| compound | case | functional | remark | result |
|---|---|---|---|---|
| amorphous SiO2 with an OH coverage of 4.1 nm⁻² | etch step (*O)SiF3 + HF(g) → *OH + SiF4(g) (HF breaking the last Si-O back bond; once the site has reacted with 2 HF), initial bond lengths at one Si site: Si–F 1.56, 1.57, 1.57 Å, Si–O 1.60 Å, cell area 1.45 nm² | r²SCAN+rVV10 | one patch of a glass that a learned potential made; one site of one small amorphous model; the surface is metastable, as it has a lower form | r(Si-F) at the TS, bond formed 1.84 Å; r(O-H) at the TS, bond formed 1.20 Å; F-H separation at the saddle point (bond broken in the reaction) 1.18 Å; Si-O separation at the saddle point (bond broken in the reaction) 1.74 Å; lower limit of the imaginary vibrational frequency at the transition state 887 cm-1 |
| Si(100)-2×1 with the dangling bond of every dimer atom saturated by one H | etch step (*O)(*Si)(*SiH)SiF + HF(g) + H2O(g) → (*O)(*SiH)SiF2 + *SiH + H2O(g) (HF breaking the Si-Si back bond, with H2O as the proton's relay; O inserted in one of its back bonds), cell area 1.18 nm² | r²SCAN+rVV10 | the saddle covers only a later part of the step | Si-F distance at the transition state (a bond that the reaction forms) 1.68 Å; O-H distance at the transition state (a bond that the reaction forms) 1.03 Å; Si-H distance at the transition state (a bond that the reaction forms) 2.45 Å; scissile F–H bond length in the transition structure 1.42 Å; scissile O–H bond length in the transition structure 1.00 Å; TS bond distance of the Si–Si bond cleaved in the reaction 2.75 Å |